First-principles data

Within DFT (PBEsol), Sc-doped tetragonal (P42/nmc) HfO2 with Sc on 12.5% of cation sites and compensating vacancies on 3.12% of O sites (coherent with the (111) plane of the polar phase at -2% biaxial strain, in its own most stable orientation, one SQS supercell (Hf28Sc4O62)) (remark: the same calculation in r2SCAN+rVV10 missed its lab check; the tetragonal cell is distorted, and is tetragonal only on average) is found to have an energy relative to the polar Pca21 film of -8.6 meV per formula unit.
the reaction NiCp(NO)* → Ni(Cp)* + NO* on Ni/Si-terminated NiSi(111) precovered with 1.9 (Cp) per nm² (supercell area of 1.54 nm²) was studied in rev-vdW-DF2, where its Ni-N distance in the transition state (breaking bond) equals 3.38 Å, its magnitude of the transition state's imaginary frequency (rigid slab) equals 64 cm-1, its net Bader charge on the adsorbate in the transition state equals -2.41 e and its zero-point correction to the forward barrier equals -0.01 eV.
Within PBEsol on r2SCAN geometries, migration of the Sn interstitial in NbB2 (space group P6/mmm, No. 191) (remark: not checked against measurements) is found to have a migration barrier (within the (001) plane) of 2.33 eV, a upper bound on the migration barrier (in all three dimensions) of 4.67 eV, a solution energy at the highest saddle (against bulk Sn) of 15.26 eV, an energy of the true interstitial above the lowest form, where it takes a host atom's site of 0.82 eV and a migration barrier as a true interstitial, never resting on a host atom's site of 3.98 eV.
ZnSe (space group F-43m) doped with P to 1.4×10²¹ cm⁻³ (6.25% substitution of Se) (without spin-orbit coupling, periodic arrangement of neutral dopant atoms, undoped bulk r2SCAN cell dimensions) was studied in TASK on r2SCAN geometries (remark: not checked against measurements), where its number of free holes per dopant equals 1.
an isolated germanium adatom on Ru(0001) at full hydrogen coverage of the fcc hollows was studied in r2SCAN+rVV10 (remark: this method missed its lab check on barriers), where its hopping diffusion barrier in the easiest direction equals 0.887 eV.
Zn on Si's site next to interstitial Fe in diamond cubic Si (space group Fd-3m) (in its lowest form at each charge) was studied in hybrid DFT (HSE06), where its lowest principal value of the elastic dipole (positive if it expands the crystal) (charge 0) equals 3.3 eV, its middle principal value of the elastic dipole (positive if it expands the crystal) (charge 0) equals 4.3 eV and its highest principal value of the elastic dipole (positive if it expands the crystal) (charge 0) equals 7.7 eV.
gaseous TeH(NHMe) (name: hydrido(methylamido)tellurium) was studied in G0W0@ωB97X-D3(BJ)//ωB97X-D3(BJ) (remark: not checked against measurements), where its binding energy of occupied level 8 (counted from the highest, with levels of like energy grouped) equals 19.7 eV, its binding energy of occupied level 9 (counted from the highest, with levels of like energy grouped) equals 22.0 eV and its binding energy of occupied level 10 (counted from the highest, with levels of like energy grouped) equals 27.5 eV.
A C atom (in C12H9Co2O6; bonded to O and Co; one of 2 alike) of reacted dicobalt hexacarbonyl tert-butylacetylene (split into C12H9Co2O6 (on Pt) and H (on Pt)) on uncovered (111) face of platinum (adsorption density 0.94 nm⁻²) was studied in PBEsol ΔSCF on r2SCAN+rVV10 geometries (remark: its lab check passed, but had no case like this; other products may be lower), where its core-level C 1s binding energy (from the Fermi level, calibrated to one measured line) equals 286.02 eV.
Within r2SCAN molecular dynamics, one impact of a neutral 25 eV Ne atom on amorphous SiO2 with a free OH surface concentration of 1.4 × 10¹⁴ cm⁻² (θ = 0° from the surface normal, impact parameter b = 0.34 Å (O, depth 0.6 Å) and 1.46 Å (Si, depth 1.2 Å), T_slab = 0 K, depth = 0 at the topmost host atom, negative above) (remark: the total energy wasn't well conserved; one trajectory, not a mean; a learned potential made the glass) is found to have a gain in potential energy (at 365.4 fs) of 8.15 eV.
the reaction RuCl4* → RuCl3* + Cl* on Ru/Si-terminated CsCl-type RuSi(110) precovered with 16.5 Ru per nm² (0.97 nm² cell) was studied in rev-vdW-DF2 (remark: this method missed its lab check on clean surfaces' barriers; the program warned about an electronic state; an adsorbed state may be short-lived; it may split as it lands), where its activation barrier from the adsorbed reactant equals 0.08 eV.
Within HISS + one-dimensional multiphonon theory with HSE06 coupling, Ir on Si's site in zinc-blende SiGe (space group F-43m) (an ordered alloy, net spin 1 μB at charge 0 and 0 μB at charge -1) (remark: the same atoms are lower as another defect; the spin is unsure; from an extrapolated curve; depends on where the coupling is taken; such values missed their lab check badly, and real capture can be far faster) is found to have a direct multiphonon capture cross-section at 300 K (electron capture at charge 0) of 2.1e-15 cm².
Within r2SCAN+rVV10//rev-vdW-DF2, AlH(CH3)2* dissociation to Al(CH3)2* and H* on the Al/Rh-terminated RhAl(110) surface with 15.8 preadsorbed Rh atoms per nm² (supercell area of 1.01 nm²) (remark: the same calculation in rev-vdW-DF2 missed its lab check on clean surfaces' barriers; the top lies below the separated reactants or products) is found to have an energy of the transition state relative to the gas-phase reactant of -3.54 eV.
The Ge_La–Ge_La pair in hexagonal La2O3 (space group P-3m1, No. 164) (charge -1, spin 1/2, about C1 symmetry, nucleus: O with 1 Ge at 1.82 Å and 3 La at 2.51 to 2.74 Å, 1.82 Å from the atom with the most spin) was studied in hybrid DFT (HSE06) (remark: this charge is never the stable one), where its isotropic ¹⁷O hyperfine coupling a equals -51.5 MHz, its axial ¹⁷O hyperfine coupling b (A∥ = a + 2b) equals -18.0 MHz, its quadrupole coupling eQVzz/h of ¹⁷O equals -5.36 MHz, its field-gradient asymmetry η equals 0.12, its net spin on the atom (in its Voronoi cell) equals 0.107 electrons and its net s spin on the atom (in its PAW sphere) equals 0.006 electrons.
a short-circuited metal-insulator-metal stack (metal: Pt(111), insulator: wurtzite AlN(0001)) (8 cation planes thick, fcc Pt strained to fit the film, abrupt single-domain model, with 1/3 H added for each outermost cation at its top interface, polarized toward the top interface) was studied in PBEsol with a finer k-mesh on r2SCAN+rVV10 geometries (remark: the same calculation in HSE06 missed its lab check; an electrode reconstructed), where its electron barrier (interface that the polarization points away from) equals 2.99 eV, its electron barrier (interface that the polarization points toward) equals 2.85 eV, its hole barrier (interface that the polarization points away from) equals 1.22 eV and its hole barrier (interface that the polarization points toward) equals 1.36 eV.
Within rev-vdW-DF2, an ordered monolayer of the alcohol C18H38O (R-OH → RO* + ½ H2, R = octadecyl) on clean Ta(110) single-crystal surface (5.21 molecules/nm², 2 per cell) (remark: not checked against measurements) is found to have a reaction energy per molecule (from the uncoated surface and the gas, negative if favourable) of -3.57 eV, a reaction energy per area (from the uncoated surface and the gas, negative if favourable) of -18.6 eV/nm² and a work function of the uncoated surface of 5.07 eV.
Within RPBE at r2SCAN's lattice, the B_Al–N_i pair in w-AlN (charge +2, Cs symmetry, local vibrational mode: the 3rd highest of 5) is found to have a harmonic wavenumber of 960 cm-1.